DFT results

Within scalar-relativistic LDA, a free pair of neutral argon and yttrium atoms (lowest-energy electronic solution found, vs. two non-interacting atoms) (remark: not checked against measurements) is found to have a two-body interaction energy at 0.6 Å separation of 749.0 eV, a two-body interaction energy at 0.7 Å separation of 470.7 eV, a two-body interaction energy at 0.8 Å separation of 306.9 eV, a two-body interaction energy at 0.9 Å separation of 201.6 eV, a two-body interaction energy at 1 Å separation of 133.4 eV and a two-body interaction energy at 1.1 Å separation of 90.32 eV.